{"compound": "gas-phase reaction SiEt3 → SiEt2 + Et", "method": "PBE0-D3(BJ)", "bond dissociation enthalpy at 298 K [kJ/mol]": 259.3, "reaction entropy at 298 K and 1 bar [J/(mol K)]": 187}
{"compound": "InGaZnO4 (amorphous, bare surface)", "system": "surface Zn atom (bonded to 3 O, and to O of the adsorbate; 1.7 Å below the adsorbate-free surface's top heavy atom) beside intact adsorbed RuO4, surface concentration Γ = 0.86 nm⁻²", "method": "r²SCAN on r²SCAN+rVV10 geometries", "remark": "one small patch, and a learned potential made the glass", "Bader charge of Zn (ground state) [e]": 1.31, "Bader charge of Zn (with the core hole, counting its charge) [e]": 1.89}
{"compound": "SiC", "space_group": "P6_3mc, no. 186", "system": "SSSF (4,2) on (0001), 6H polytype, Zhdanov notation read towards the Si face, 3% tensile strain normal to the plane, work against the constant normal stress included", "method": "PBEsol on r²SCAN geometries", "remark": "not checked against measurements", "fault energy [mJ/m²]": 2.8}
{"compound": "amorphous multicomponent oxide with In, Ga and Zn cations in a mole ratio of 1:4:1", "system": "O atom (bonded to 1 In and 2 Ga; 3.40 Å from the defect) at interstitial H (charge +1; as a hydroxyl; nearest metals Ga at 2.5 Å, Zn at 2.5 Å, In at 3.0 Å, Ga at 3.4 Å and In at 3.4 Å)", "method": "LAK on r²SCAN geometries", "remark": "such values missed their lab check; a learned potential made the glass", "quadrupole coupling C_Q of ¹⁷O [MHz]": 4.05}
{"compound": "a-Si:H with C_H = 10 at.% (simulation cell: H12Si108)", "system": "one H2 molecule", "method": "r²SCAN+rVV10", "remark": "not checked against measurements; a learned potential made the glass", "solution energy at the lowest site (from the free gas, negative if bound, median over 5 cells) [eV]": -0.01, "solution energy at the lowest site with zero-point energy (from the free gas, negative if bound, median over 5 cells) [eV]": 0.05}
{"compound": "reaction Rh(acac)3* → Rh(CH3C(O)CHC(CH2)O)(acac)2* + H* on Rh(111) precovered with 23.5 B per nm²", "system": "1.57 nm² cell, acac: acetylacetonate", "method": "optB88-vdW//rev-vdW-DF2", "remark": "the same calculation in rev-vdW-DF2 missed its lab check on clean surfaces' barriers; the surface itself rearranges; the layer has a lower arrangement that the search missed; the search may have missed a lower arrangement of the layer", "activation barrier from the adsorbed reactant [eV]": 0.91}
{"compound": "an isolated pair of neutral Br and Ru atoms", "system": "lowest electronic state found, head-on collision, by centre-of-mass energy", "method": "scalar-relativistic ωB97M-V", "remark": "not checked against measurements", "distance of closest approach (at 1000 eV) [Å]": 0.639, "distance of closest approach (at 3000 eV) [Å]": 0.4607}
{"compound": "amorphous In-Ga-Zn oxide (In:Ga:Zn = 3:1:1)", "system": "O atom (bonded to 2 In and 1 Ga at 1.82 to 2.18 Å), defect-free, quenched sample 3", "method": "r²SCAN with semicore states", "remark": "such values missed their lab check; a learned potential made the glass", "quadrupole coupling C_Q of ¹⁷O [MHz]": 3.63}
{"compound": "CoAl", "space_group": "Pm-3m, no. 221", "system": "interstitial boron diffusion, at the top of the highest barrier on the 3D diffusion pathway, 4 Co and 2 Al neighboring B", "method": "r²SCAN", "remark": "run without spin, though r2SCAN would give the crystal moments", "vibrational energy ħω of B in the fixed host (lower of two modes across the path) [meV]": 86, "vibrational energy ħω of B in the fixed host (higher of two modes across the path) [meV]": 110}
{"compound": "the reaction Si2Cl6* → SiCl2SiCl3* + Cl* on Si-terminated PtSi(011) (axes b < a < c)", "method": "rev-vdW-DF2", "remark": "this method missed its lab check", "activation barrier from the adsorbed reactant [eV]": 0.41, "energy of the transition state relative to the gas-phase reactant [eV]": -0.10}
{"compound": "clean, distorted cubic TaN(100) surface", "system": "surface Ta atom (bonded to 5 N, and to O of the adsorbate; 0.7 Å below the adsorbate-free surface's top heavy atom; one of 2 alike) beside intact adsorbed hexafluoroacetylacetone (enol), surface concentration Γ = 0.65 nm⁻²", "method": "RPBE ΔSCF on r²SCAN+rVV10 geometries", "remark": "its lab check passed, but had no case like this; the thin slab distorts; the surface is metastable, as it has a lower form; the slab is probably too thin, so it may be 0.4 eV off", "core-level Ta 4f7/2 binding-energy shift (relative to the substrate's own line) [eV]": 0.01}
{"compound": "hydrogenated amorphous silicon carbon nitride (SiCN:H) with 39 at.% H (model composition Si36N22C28H54)", "system": "one CH4 molecule, site: one cell's bottleneck, ring: 13 Si, 10 C, 3 N, center to nearest atom of undisturbed glass: 1.67 Å, shortest contact: H–H 1.75 Å", "method": "rev-vdW-DF2 on r²SCAN+rVV10 geometries", "remark": "not checked against measurements; the glass is a bond-switching model", "barrier to permeation (highest point of the easiest path through the glass, relative to the free gas) [eV]": 0.90, "barrier to diffusion (highest point of the easiest path through the glass, relative to the lowest site) [eV]": 1.18}
{"compound": "polar orthorhombic (Pca21) ZrO2 with La on 6.25% of the cation sites, Si on 3.12% of the cation sites and compensating vacancies on 1.56% of the O sites", "system": "stress-free, one quasi-random Zr29La2SiO63 cell, uniform polarization reversal through the tetragonal structure", "method": "r²SCAN+rVV10", "remark": "not checked against measurements; probably an upper bound", "switching barrier [meV per formula unit]": 33.2}
{"compound": "gas-phase ligand exchange between AlH(CH3)2 and SiH2Cl2 to form Al(CH3)2Cl and SiH3Cl", "method": "ωB97X-D3(BJ)", "reaction entropy at 298 K and 1 bar [J/(mol K)]": -4.0, "zero-point contribution to the reaction enthalpy [kJ/mol]": 3.2}
{"compound": "bare Ru(0001) versus AlN(0001), with NH2 on three in four of the top Al atoms and NH3 on the rest", "system": "initial uptake of bis(acetylacetonato)dicarbonylruthenium with no inhibitor, precursor at 10 Pa", "method": "transition-state theory on optB88-vdW//r²SCAN+rVV10 (no better than guessing on published processes)", "remark": "r2SCAN+rVV10 missed its lab check on sticking probabilities; first steps on ideal surfaces, not a film's selectivity; this approach missed its lab check on selectivity; uptake on AlN may be too high; uptake on Ru(0001) may be too high", "log10 of the uptake rate on Ru(0001) over that on AlN (150 °C)": 11.9, "log10 of the uptake rate on Ru(0001) over that on AlN (250 °C)": 9.9, "log10 of the uptake rate on Ru(0001) over that on AlN (350 °C)": 8.7}
{"compound": "the reaction cyclo[C(CHCH2)CCCHCH]* + O* → cyclo[C(CHCH)CCCHCH]* + OH* on Ru(10-15)", "method": "r²SCAN+rVV10//rev-vdW-DF2", "remark": "not checked against measurements", "reaction energy (each species adsorbed separately) [eV]": 0.10}
{"compound": "zinc-blende SiGe", "system": "interstitial oxygen atom (O_i), an ordered alloy, charge 0, atom: Ge with 4 Si at 2.35 to 2.41 Å and 1 O at 2.88 Å, 2.9 Å from the defect", "method": "HSE06 ΔSCF on r²SCAN geometries", "remark": "such values missed their lab check; one k-point can split like atoms by about 0.3 eV; it made Ge-O's shifts about four times too small", "core-level Ge 2p binding-energy shift (relative to the perfect crystal) [eV]": -0.21}
{"compound": "Ru monomer on Cu(111) with a quarter of the first-layer atoms replaced by Ni", "method": "RPBE", "remark": "not checked against measurements; the added element's arrangement is assumed", "hopping diffusion barrier in the easiest direction [eV]": 0.541}
{"compound": "α-quartz SiO2", "space_group": "P3221", "system": "C on O's site, net spin 1 μB at charge +1 and 2 μB at charge 0, in a metastable form at charge 0", "method": "HISS + one-dimensional multiphonon theory with HSE06 coupling", "remark": "one charge is never the lowest (negative U); one vibration describes it poorly; from an extrapolated curve; near or past the s-wave limit, so it only shows fast capture; such values missed their lab check badly, and real capture can be far faster", "direct multiphonon capture cross-section at 300 K (electron capture at charge +1) [cm²]": 3.4e-13}
{"compound": "bixbyite In2O3", "space_group": "Ia-3", "system": "S on O's site, charge +3, spin 1/2, about C1 symmetry, nucleus: S with 1 O at 1.59 Å and 3 In at 2.51 to 2.63 Å, part of the defect and with the most spin", "method": "PBEsol on HSE06 geometries", "remark": "this charge is never the stable one", "quadrupole coupling eQVzz/h of ³³S [MHz]": 39.7, "net spin on the atom (in its Voronoi cell) [electrons]": 0.357}
{"compound": "amorphous In-Ga oxide (In:Ga = 3:1)", "system": "In atom (neighbours O at 2.15, 2.18, 2.23, 2.24, 2.27 and 2.36 Å; nearest metal Ga at 3.22 Å; 2.99 Å from the defect) at interstitial H (charge +1; as a hydroxyl; nearest metals In at 2.6 Å, In at 2.7 Å, In at 2.8 Å, In at 2.9 Å and In at 3.0 Å)", "method": "r²SCAN", "remark": "not checked against measurements; a learned potential made the glass; includes a lasting rearrangement of the glass; without the cell's charged background, about 0.2 eV higher per unit of positive charge; with the core hole its sign may differ", "initial-state In 1s binding-energy shift (relative to its element's mean in the defect-free film) [eV]": 0.63, "initial-state In 1s binding-energy shift (relative to the same atom without the defect) [eV]": 0.22}
{"compound": "NO-adsorbed hydroxylated m-ZrO2 (-111) surface, 4.5 bridging OH groups/nm²", "system": "undissociated, 0.75 molecules/nm²", "method": "ωB97M-V//r²SCAN+rVV10", "remark": "not checked against measurements", "adsorption energy (negative if bound) [eV]": -0.39}
{"compound": "Al7BN8", "space_group": "Cm, no. 8", "system": "aluminum-site gallium (Ga_Al), atomically ordered alloy, substitution at the 4b Wyckoff site, 4 neighbouring N atoms, average site–N distance 1.90 Å", "method": "r²SCAN", "remark": "this charge state isn't settled; may be far off, from a poor partition", "Bader charge of the Ga atom (defect charge -2) [e]": 1.63}
{"compound": "Al2O3 on In-terminated InP(001)", "system": "Al atom (bonded to 5 O at 1.86 to 1.96 Å; 4.5 Å into the amorphous Al2O3 from the interface) in a stack", "method": "r²SCAN ΔSCF on HSE06 geometries", "remark": "atoms' shifts narrowly missed their lab check; one small model of the interface; the frozen core made Al's shifts 12% off in test molecules", "core-level Al 2p binding-energy shift (relative to the mean line inside the amorphous Al2O3) [eV]": 0.38}